- MgZn7Se8 (space group F-43m), Ge on Se's site, an ordered alloy, on the 16e site with 4 Zn neighbours at a mean 2.47 Å, with the pure elements as reservoirs: HSE06 (remark: not checked against measurements) formation energy with Fermi level in mid gap 4.22 eV, most stable charge with Fermi level in mid gap 0.00 e, formation energy with Fermi level at valence band top (charge +4) 2.06 eV, formation energy with Fermi level at valence band top (charge +2) 2.85 eV, formation energy with Fermi level at valence band top (charge +1) 3.46 eV, formation energy with Fermi level at valence band top (charge 0) 4.22 eV
- zinc-blende ZnSe (space group F-43m, cubic), I atom occupying a Se lattice site, Δμ_i = 0 for all elements, relative to the elemental phases: HSE06 (remark: not checked against measurements) formation energy with Fermi level in mid gap 0.86 eV, most stable charge with Fermi level in mid gap 1 e, formation energy with Fermi level at valence band top (charge +1) -0.35 eV